{"formula": "OH-terminated amorphous SiO₂ (4.1 OH nm⁻²)", "case": "reaction O-H* + Ru(EtCp)(dmpd) → O-Ru(EtCp)* + Hdmpd (Ru(EtCp)(dmpd) = (2,4-dimethylpentadienyl)(ethylcyclopentadienyl)ruthenium) at a full inhibitor layer of (dimethylamino)trimethylsilane (bound by SiMe3(NMe2) + H* → SiC3H9* + C2H7N; 2.8 per nm²), less one molecule per cell,, 1.45 nm² cell, gas at 10 Pa", "xc": "transition-state theory on rev-vdW-DF2//r²SCAN+rVV10", "remark": "not checked against measurements; from a constrained structure, not a true saddle; one patch of a glass that a learned potential made; the slab has a lower form; the top may be a constrained point on the way into the layer; with estimated vibrations", "log10 of the rate constant from the adsorbed state in s⁻¹ at 250 °C": -5.1, "common logarithm of the rate coefficient for the reverse process (per second) at 250 °C": 3.7, "base-10 logarithm of the reactive sticking coefficient, 250 °C": -18.3}
{"formula": "bare (10-10) face of ruthenium", "case": "reaction HfCl4 → HfCl3* + Cl* at a full inhibitor layer of (dimethylamino)trimethylsilane (bound by SiMe3(NMe2) → SiC5H14N* + ½ H2; 2.2 per nm²), 0.92 nm² cell, gas at 10 Pa", "xc": "transition-state theory on optB88-vdW//r²SCAN+rVV10", "remark": "not checked against measurements; from a constrained structure, not a true saddle; its electronic state is in doubt; r2SCAN+rVV10's magnetism here may be an artefact; the rate leaves out the wait in a deeper state, so may be far too fast; the top may be a constrained point on the way into the layer; with estimated vibrations", "log10 of the rate constant from the adsorbed state in s⁻¹ at 250 °C": 8.8}
{"formula": "bare (111) face of copper", "case": "reaction Ru(EtCp)2 → Ru(EtCp)* + EtCp* (Ru(EtCp)2 = bis(ethylcyclopentadienyl)ruthenium) at a full inhibitor layer of octylphosphonic acid (bound by OctPO3H2 → PC8H18O3* + ½ H2; 5.4 per nm²), less one molecule per cell,, 1.48 nm² cell, gas at 10 Pa", "xc": "transition-state theory on optB88-vdW//r²SCAN+rVV10", "remark": "not checked against measurements; a surface atom is drawn up, over an unknown barrier; an inhibitor lifts off the surface, over an unknown barrier; from a constrained structure, not a true saddle; includes a rearrangement of the surface; the inhibitors move aside, over an unknown barrier; the reference layer relaxed to a lower form; with estimated vibrations", "log10 of the rate constant from the adsorbed state in s⁻¹ at 250 °C": -26.7}
{"formula": "Mo(110), with half a layer of O in threefold hollows (2×1)", "case": "reaction HfCp(NMe2)3 → Hf(NMe2)3* + C5H5* (HfCp(NMe2)3 = (cyclopentadienyl)tris(dimethylamido)hafnium), 1.12 nm² cell, gas at 10 Pa", "xc": "transition-state theory on optB88-vdW//r²SCAN+rVV10", "remark": "r2SCAN+rVV10 missed its lab check on sticking probabilities; a higher saddle may lie on the way; crowded by its periodic images; the saddle may be that of another motion; with estimated vibrations", "log10 of the rate constant from the adsorbed state in s⁻¹ at 250 °C": 4.6}